DFT results

[HSE06] SiO2 on Si0.75Ge0.25(110) strained to Si, added Cl atom (bonded to 1 Si at 2.03 Å; 2.4 Å into the amorphous SiO2 from the interface) at a Si dangling bond (backed by two O and one Si) with added Cl (charge 0; 1.8 Å into the amorphous SiO2 from the interface) in a stack (remark: one small model of the interface): ground-state IAO charge of Cl = -0.28 e